| compound | symmetry | functional | E$_{f}$ [eV/atom] |
|---|---|---|---|
| ScIn$_{2}$Te$_{4}$ | Imma | SevenNet-l3i5 (machine-learned potential) | -0.62 |